Calculated properties

HSE06 on r2SCAN geometries gives a Ga atom (with a share of the trapped electrons; neighbours O at 1.86, 1.88 and 2.13 Å; nearest metal Ga at 2.58 Å; 1.56 Å from the defect) at an O vacancy holding one H (charge -1; as H on metal; the missing O was bonded to 1 In and 2 Ga; nearest metals Ga at 1.6 Å, Ga at 1.6 Å, In at 2.3 Å, In at 3.4 Å and Ga at 3.6 Å) in amorphous InGaO_x (In/Ga = 1/1) (remark: such values missed their lab check; a learned potential made the glass; metals trap two of the electrons, and in HSE06 such forms are almost never as stable as charge +1) a gallium-71 quadrupolar coupling C_Q of 36.0 MHz and a quadrupole asymmetry parameter η of 0.47.
DD-PBE0 on HSE06 geometries predicts that B on Si's site next to N on O's site in HfSiO4 [I41/amd] (charge -1, spin 1/2, about Cs symmetry, nucleus: Hf with 7 O at 2.11 to 2.36 Å and 1 N at 2.24 Å, 2.24 Å from the atom with the most spin) has a spin-up minus spin-down electron count in the atom's Voronoi cell of -0.007 electrons.
r2SCAN+rVV10 gives the band of the Si-O stretch of O bonded to Ru and Si (one mode per cell) at the reacting site before the step O-Ru(C5H5)(CO)2* + H2O → O-Ru(OH)(CO)2* + CpH (earlier: RuCpEt(CO)2 binds at O-H and loses Et as C2H6) on α-cristobalite SiO₂(101) slab bearing 4.9 single silanols (≡Si-OH) per square nanometer of surface (slab model with a cell area of 1.6 nm²) (remark: such values missed their lab check in r2SCAN+rVV10) a vibrational frequency in the harmonic approximation of 1000 cm^-1 and a harmonic vibrational frequency upon H-to-D isotopic substitution of 1001 cm^-1.
r2SCAN gives Cu interstitial migration in TiSi [Pnma] (b < c < a) a net Bader charge of the Cu atom in the transition state of -0.89 e, a m_Cu at the TS of 0 μ_B, a saddle-point relaxation volume of 18.3 Å^3, a nearest copper-titanium distance at the transition state of 2.14 Å and a nearest copper-silicon distance at the transition state of 2.18 Å.
PBEsol at r2SCAN's lattice gives a defect pair of C incorporated on the B sublattice and a B vacancy in c-BN (charge +1, Cs symmetry, atom: the defect's C, with 4 N as neighbours) a highest single-atom vibrational wavenumber with all other atoms frozen of 954 cm^-1.
ωB97M-V//ωB97X-D3(BJ) gives the gas-phase dissociative ionization e⁻ + GaMe3(thf) → GaMe2(thf) + CH3⁺ + 2 e⁻ (thf: tetrahydrofuran) (remark: not checked against measurements) a 0 K thermochemical limit for the reaction of 13.14 eV.
PBEsol predicts that the band of the bend of CH bonded to two C, Ir and Pt (mixed with the C-C stretch of CH bonded to two C and Pt; C-C stretch of CH2 bonded to C and Ir; the 3rd highest in wavenumber of 5 such; one mode per cell) at the reacting site after the step Pt(MeCp)Me3 → C9H15Pt* + H* (Pt(MeCp)Me3 dissociates at a C-H bond of the ring's methyl) on bare Ir(111) (1.0 nm² cell) (remark: not checked against measurements; the product may have lower forms) has a per-cell infrared absorption intensity for light polarized normal to the surface of 0.4 km/mol.
PBEsol predicts that monolayer CuAlP₂S₆ in the CuInP₂S₆ structure (relaxed from a polar start, dipole up) (remark: not checked against measurements; another form is lower than the polar one) has a unit cell length a of 5.915 Å, a thickness t between the top and bottom planes of atoms of 3.22 Å, a 2D polarization Pz (+z upward, normal to the layers) of 5.29 pC/m and an electrostatic potential step ΔV (upper minus lower vacuum) of 0.597 V.
r2SCAN+rVV10 predicts that the reaction La-O + HCl → La-Cl + H-O of one molecule with one La-O bond in a-La₂Hf₂O₇ (single typical site, bond length 2.55 Å, first shell of target La: 8 O, of leaving O: 1 Hf and 3 La, angles to the bond at O: 101°, 111°, 115°) (remark: a learned potential made the glass; other bonds change too; the molecule falls apart with no barrier; the attacked bond doesn't fully break; includes a lasting rearrangement of the glass) has a ΔZPE of reaction (vs. free molecule + bare glass) of 0.14 eV.
r2SCAN predicts that a defect pair of Ag incorporated on the Zn sublattice and F incorporated on the O sublattice in ZnO (most stable geometry for each charge state) (remark: not checked against measurements) has a relaxation volume in charge state 0 of 10.4 Å^3, a biaxial strain coefficient of the formation energy, (001) plane, tensile strain positive, charge state q = 0 of -94 meV/%, a strain sensitivity of the defect formation energy under [100] uniaxial tensile stress, signed minimum over orientations (q = 0) of -26 meV/% and a dE_f/dε for uniaxial stress ∥ [100] (ε > 0 in tension, q = 0, max. over orientations) of -24 meV/%.
HSE06 on r2SCAN geometries predicts that an O atom (bonded to 1 In and 3 Zn; 2.62 Å from the defect) (the lower in coupling of 2 such) at an O vacancy with one H 2.7 Å away (charge -1; as H on metal; the missing O was bonded to 4 Zn; the metals nearest to the vacant site are Zn at 1.6 Å, Zn at 1.7 Å, Zn at 1.7 Å, Zn at 2.8 Å and Zn at 3.1 Å) in amorphous InZnO_x (In/Zn = 1/5) (remark: such values missed their lab check; a learned potential made the glass; metals trap two of the electrons, and in HSE06 such forms are almost never as stable as charge +1) has a nuclear quadrupole coupling constant C_Q of ¹⁷O of 1.18 MHz.
HSE06 predicts that Ag incorporated on the Mg sublattice in MgZn₇Se₈ [F4̄3m] (chemically ordered alloy) (remark: less sure for a partly filled d or f shell; a lower state may be missing; the host's gap may be too narrow) has a (−/0) CTL above the VBM of 0.64 eV and a (−/0) CTL below the CBM of 1.86 eV.
HSE06 ΔSCF predicts that a C atom (bonded to 4 Si at 1.78 to 1.87 Å; 2.7 Å from the defect's centre; 1.6 Å into the 4H-SiC from the interface at the Si face (0001) of 4H-SiC) at interstitial H (charge +1; 1.1 Å into the amorphous SiO2 from the interface at the Si face (0001) of 4H-SiC) in a stack of nitrided 4H-SiC/SiO₂ stack with (0001) and (000-1) interfaces (remark: atoms' shifts narrowly missed their lab check; one small model of the interface) has a C 1s core-level shift (CLS) referenced to the average binding energy inside the 4H-SiC with the defect absent of 0.29 eV.
r2SCAN-D4/SMD//B3LYP-D4 gives the aqueous cleavage of the Si-O bond of Si(C(CH3)3)(OH)2-OSiH3 (a cluster model of a low-k film or a silane's monolayer) by water (3 further explicit waters, in pure water, associative path) (remark: this method missed its lab check; the change with temperature is unreliable) a log10 k (Eyring, per bond, k in s⁻¹, 80 °C, pure water) of -4.3 and a log10 k (Eyring, per bond, k in s⁻¹, 160 °C, pure water) of -3.0.
HSE06//r2SCAN+rVV10 gives the reaction OH(surface) + 1/2 Cl2(g) → Cl(surface) + 1/2 O2(g) + 1/2 H2(g) on SrO-terminated, hydroxylated and reconstructed tetragonal SrTiO₃(001) surface with two-Sr-bridging OH and lattice OH, after exchanging 6.6 OH per nm² for Cl (in-plane supercell area: 1.21 nm2) (remark: not checked against measurements; a rebuilt layer, which a real surface needn't reach) a mean energy change of the reaction on going from zero to this coverage of 0.89 eV.
TASK on r2SCAN geometries gives AlN (hexagonal, P63mc) with 2.78% Te occupancy on the N site (1.3×10²¹ cm⁻³) (neutral-dopant supercell, cell held at the pristine r2SCAN lattice, mirror-only site symmetry, spin-orbit coupling omitted) (remark: not checked against measurements) a total magnetic moment per dopant of 1 μ_B, a site-projected magnetic moment of Te of 0.00 μ_B and a contribution of Te's neighbours to the magnetic moment of 0.16 μ_B.